{"compound": "cubic SnBi12O20", "space_group": "I23", "system": "-2.4% uniaxial strain parallel to [111]", "method": "GGA-PBEsol", "lowest ω_opt(Γ) (< 0 if imaginary) [cm⁻¹]": 46.28}
{"compound": "phi-In2Ag", "space_group": "I4/mcm", "method": "GGA-PBEsol", "remark": "doubtful: the k-mesh, or the interpolation on it, may be too coarse; without LO-TO splitting", "highest phonon wavenumber at q = 0 (without LO–TO splitting) [cm⁻¹]": 173}
{"compound": "cubic ZrAg3KSe4", "space_group": "P-43m", "system": "+0.8% uniaxial strain parallel to [110]", "method": "PET-OMat-S (machine-learned potential)", "lowest ω_opt(Γ) (< 0 if imaginary) [cm⁻¹]": 38.26}
{"compound": "antiperovskite Mg3NBi", "method": "r2SCAN+SOC", "electron effective mass m* [m₀]": 0.22}